First-principles data

an O vacancy near the interface of amorphous Al2O3 on amorphous InGaZn4O7 (2.2 Å into the amorphous InGaZn4O7 from interface 1) was studied in r2SCAN meta-GGA (remark: one site in one model; a metastable level in HSE06; the glass itself may hold the carrier; a lower structure may be missing; the same calculation in HSE06 missed its lab check), where its thermodynamic transition level ε(+2/+1) relative to the valence band maximum of amorphous InGaZn₄O₇ equals 1.25 eV.
a V_O complex with 2 N replacing 2 neighboring O, near the a-HfO₂/a-InGaZn₄O₇ interface (0.6 angstroms inside the InGaZn₄O₇ (amorphous) from interface 1) was studied in HISS (remark: one site in one model; the glass itself may hold the carrier; the defect moves or rebonds away from this site; includes a wider rearrangement of the stack; the same calculation in HSE06 missed its lab check), where its thermodynamic transition level ε(+2/0) relative to the valence band maximum of amorphous InGaZn₄O₇ equals 2.91 eV.